DFT results

Calculations on Sr2CaSnTe2Se2 [P2/m] with hybrid DFT (HSE06) (remark: doubtful: it includes the strain energy of another functional's geometry) yield an energy of mixing from Sr2CaSnTe4 and Sr2CaSnSe4 in the P2/m structure of 49.87 meV/atom.